DFT results

With rVV10, we obtain for Al5NAs2Bi2 (R3m) a density of states within about 0.2 eV of the Fermi level of 0.181 states/eV per atom.